Mn2Cl2BrI [Cm], neutral I vacancy, 24-atom cell by r2SCAN → net spin moment of the cell 1 μB, largest spin moment on one atom 4.581 μB
thortveitite-type scandium pyrogermanate [#12], Pb substituting for Sc, 25% Pb by r2SCAN+rVV10 → net spin moment of the cell 0.968 μB, largest spin moment on one atom 0.200 μB
hexagonal BaTiO3 [P63/mmc], V substituting for Ti (site 1 of 2), 1 in 6 by r2SCAN+D3(BJ) → net spin moment of the cell 1 μB, largest spin moment on one atom 0.826 μB
ordered La2S0.5Se2.5 [#71], neutral Se monovacancy (site 1 of 2), 30-atom cell by r2SCAN (remark: doubtful: the moment doesn't fit the electron count, so bands are partly filled on this k-mesh) → net spin moment of the cell 1.333 μB, largest spin moment on one atom 0.083 μB